r2SCAN meta-GGA gives Nb7Sn (space group I4/mmm) (ε_biax = -1.2% in the (110) plane) an a-axis lattice constant of 4.699 Å, a unit cell dimension c of 13.27 Å, a calculated density of 8.720 g/cm^3, an average nearest-neighbor distance of 2.842 Å, a minimum distance from Nb to its nearest neighbors of 2.814 Å and a longest center-to-vertex distance in the Nb coordination polyhedron of 3.494 Å.